Crystal, System, Method, Remark, "d_La-O (new bond, product state) [Å]"
OH-terminated amorphous HfO2 (6.7 OH nm⁻²), "reaction O-H* + LaCp3 → O-La(C5H5)2* + CpH (LaCp3 = tris(cyclopentadienyl)lanthanum), 1.19 nm² of surface per supercell", r2SCAN+rVV10, one patch of a glass that a learned potential made, 2.45